Computed values

Calculations on C₈H₁₆N₂O₈S₂ [P-1] (under 4.5 GPa) with HSE06+D3 yield a calculated minimum vertical band gap of 4.404 eV.
With PET-OMAD-S (machine-learned potential), we obtain for TiHfCN [P4/mmm] a wavenumber of the lowest-lying optical phonon at the Brillouin zone centre (negative if imaginary) of 219.8 1/cm.
Calculations on Nb₂RuIrO₈ (niobium ruthenium iridium oxide) [Imm2] (under biaxial strain of +1.5% in the (001) plane, other dimensions fixed) with r2SCAN yield a largest on-site spin moment of 0.739 Bohr magnetons, a strain energy E_s of 8.334 meV atom⁻¹ and an average of the two in-plane principal stresses (tension taken as positive) of 8.102 GPa.
Calculations on Nb3VSe8 [P-6m2] with SCAN+rVV10 yield a largest on-site spin moment of 1.211 Bohr magnetons.
With WC, we obtain for NaLi₂WF₆ (sodium lithium tungsten fluoride) [R-3] (remark: doubtful: the average over energy may be far from the value at the Fermi level itself, and can even change the other way) an average DOS within approximately ±0.2 eV of the Fermi level of 1.613 states/eV per atom.
Calculations on the Mo-Co-Cu compound MoCoCu₂ [P4/mmm] with MS1 yield a magnetization M of 0.39 μB per atom.
Calculations on the Co-Au-Cu-Bi compound CoAuCuBi₃ [P-3m1] with SG4 yield an average DOS within approximately ±0.4 eV of the Fermi level of 0.675 states/eV per atom.
Calculations on CaIn₂O₄ (calcium indium oxide) [R-3m] with r2SCAN+rVV10 yield a hole effective mass m_h* harmonically averaged over directions of 1.881 m0.
With r2SCAN, we obtain for Ta2WCo5 [Pmmm] (at 4 GPa) an average DOS within approximately ±0.2 eV of the Fermi level of 0.845 states/eV per atom.
Calculations on Nb3VO8F4 [Pmm2] with GW (G0W0@r2SCAN) yield a calculated minimum vertical band gap of 3.387 eV.
With r2SCAN, we obtain for SnGeSe₂ [P4/mmm] a volume of 24.8 Å³/atom.
With rVV10, we obtain for C4H5BrClN3 [P-1] (+4.5% biaxial strain in the (001) plane) a calculated band gap of 2.39 eV.
With r2SCAN+rVV10, we obtain for HfSTe [Aem2] a volume of 27.1 Å³/atom.
Calculations on ScInSe₂ (scandium indium selenide) [R3m] with PET-OMAD-S (machine-learned potential) yield a volume of 24.2 Å³/atom.
Calculations on the La-Ga-Al-Tl compound La₈Ga₆AlTl [Fmm2] with r2SCAN (remark: doubtful: it includes the strain energy of another functional's geometry) yield an E_form of -0.62 eV/atom.
With PET-OMat-S (machine-learned potential), we obtain for the W-Au compound WAu₅ [P-62m] a G_VRH of 44.23 GPa, a Young's modulus E in the Hill approximation of 121.9 GPa, an elastic stiffness constant C11 of 251.7 GPa, an elastic stiffness constant C12 of 139.7 GPa, an elastic stiffness constant C13 of 120.0 GPa and an elastic stiffness constant C33 of 237.7 GPa.